| compound | space group | case | functional | remark | result |
|---|---|---|---|---|---|
| VCrLa₂O₆ | R3̄ | - | PBEsol+U | not the ground state | net magnetic moment 0.5 μB per atom |
| Cu₃Ni | R3̄m | +1% isotropic strain within the (0001) plane | DFT-LDA | - | volume 11 Å³ per atom |
| Ga₈TeSe₇ | P3m1 | - | PBEsol+D3 | doubtful: it includes the strain energy of another functional's geometry | formation energy -0.5 eV per atom |
| HfPdNi2Ge2 | P4mm | +2.4% shear strain between [100] and [001] | GGA-PBEsol | - | mean distance to the nearest neighbour 2.447 Å; shortest distance from Pd to its first shell of neighbours 2.541 Å; longest distance from Pd to its first shell of neighbours 2.892 Å |
| PtLi₂P₂O₇ | Imma | - | PET-OMat-S (machine-learned potential) | - | bulk modulus 35 GPa |
| Hf₂CaSrO₆ | P4/mmm | fixed SrPbHf₂O₆ cell | SevenNet-0+D3(BJ) (machine-learned potential) | - | lowest optical phonon at the zone centre (negative if imaginary) -129.2 cm⁻¹ |
| B2 CoAl | Pm-3m | on the lattice of CoFe | AM05 | - | density of states within about 0.2 eV of the Fermi level 0.461 states/eV per atom; mean Fermi velocity 3.229 10⁵ m/s; largest spin moment on one atom 0.000 μB |
| SnCuAg₂ | Pmm2 | - | GGA-PBEsol | - | volume 17 Å³ per atom |
| ReW₃ | Immm | - | DFT-LDA | - | density of states within about 0.2 eV of the Fermi level 0.654 states/eV per atom; mean Fermi velocity 6.256 10⁵ m/s |
| Ti₃C₂ MXene | P6₃/mmc | external pressure of 2 GPa | GGA-PBEsol | - | change in volume -1.286 % |
| AlIn₆PAs₆ | Cm | - | SevenNet-0+D3(BJ) (machine-learned potential) | - | elastic Debye temperature 212.2 K |
| HfTiGe2 | Cmmm | -1.5% uniaxial strain along [010] | r2SCAN+rVV10 | - | density of states within about 0.2 eV of the Fermi level 0.427 states/eV per atom |
| Cr₂Na₆O₈BrCl | P4mm | - | DFT-LDA | - | volume 15 Å³ per atom |
| SiGeP₂O | P2₁ | +1% isotropic strain within the (010) plane | SevenNet-l3i5+D3(BJ) (machine-learned potential) | - | volume 17 Å³ per atom |
| P2Se5 | Fdd2 | -2.4% biaxial strain in the (100) plane | HSE | - | calculated band gap 1.2 eV |
| Ge₅S₂Se₃ | Immm | external pressure of 1 GPa | GGA-PBEsol | - | volume 20 Å³ per atom |